Computed values

crystal & symmetry & method & net moment [μB per atom] \\
\hline
CsCrVF$_6$ & Imma & r2SCAN meta-GGA & 0.7 \\
Tl$_2$SrTa$_2$O$_7$ & C2/m & r²SCAN+rVV10 & 0.0 \\
Cd$_2$P$_2$Se$_6$ & R$\bar{3}$ & r²SCAN+rVV10 & 0.0 \\
KCr2Te2 & I4/mmm & DFT (PBE) & 0.0 \\
Fe$_4$Ni$_5$Si$_3$ & Imm2 & r2SCAN meta-GGA & 1.0 \\
LiSc$_2$Ir & Fm$\bar{3}$m & DFT (PBE) & 0.0 \\
CoRhGe$_2$ & P2$_1$/m & r2SCAN meta-GGA & 0.0 \\
SrYb$_3$F$_8$ & Pm$\bar{3}$m & HSE06 hybrid DFT & 0.0 \\
BiAuTe2 & R-3m & r²SCAN+rVV10 & 0.0 \\
SrCrSi2O6 & C2/c & r2SCAN meta-GGA & 0.0 \\
BaFeCl$_5$ & C2/c & r2SCAN meta-GGA & 0.0 \\
TlCuTe & P4/nmm & r²SCAN+rVV10 & 0.0 \\